First-principles data

Sc2VAsO8 in Amm2 (+0.75% biaxial strain in the (001) plane) was studied in PBEsol, where its strong-absorption onset (α = 10 μm⁻¹) equals 3.702 eV, its spectral reflectance at 589 nm equals 14.88 %, its refractive index at a wavelength of 589 nm equals 2.256, its optical constant k at λ = 589 nm equals 0.000, its refractive index at a wavelength of 193 nm equals 2.100 and its optical constant k at λ = 193 nm equals 1.211. Hf3Pt2NiSi3 in Imm2 was studied in PBEsol, where its calculated band-gap energy equals 0.84 eV. half-Heusler ErNiSb in F-43m was studied in LDA, where its magnetization M equals 0.93 μB per atom. Within PBEsol+DMFT, Co4Ga in I4/m (-3.6% biaxial strain in the (001) plane) is found to have a largest long-lived d-shell local moment in the paramagnetic state of 0.545 μB, a maximum instantaneous local moment of a d shell of 1.514 μB and a mass enhancement factor of 1.913. Ti5Mo4Co in P4/mmm was studied in EAM (force field), where its average volume per atom equals 16.1 Å³ per atom. Within HSE06, SrSO in Imm2 is found to have a calculated Eg (direct) of 3.055 eV. Within PBEsol, FeAg3 in Pm-3m (remark: not the ground state) is found to have a θD^el of 177.9 K. Within r²SCAN, Ta2Sn in P6_3/mmc is found to have an electronic DOS in a window of about ±0.2 eV centered on the Fermi energy of 0.749 states/eV per atom. RhSn2 in Fm-3m was studied in PET-MAD-S 1.6 (machine-learned potential), where its ΔEf equals -0.41 eV atom⁻¹. FeSc2Si2 in P4/mbm was studied in PBEsol, where its average volume per atom equals 15.7 Å³ per atom. Ba2SnTiO6 in Fm-3m (-3% uniaxial strain along [110]) was studied in HSE06, where its average volume per atom equals 13.1 Å³ per atom. Within PBEsol+DMFT, NiO in R-3m (+1.5% uniaxial strain along [1-100], other dimensions held) is found to have a largest long-lived d-shell local moment in the paramagnetic state of 1.881 μB and a maximum instantaneous local moment of a d shell of 1.911 μB.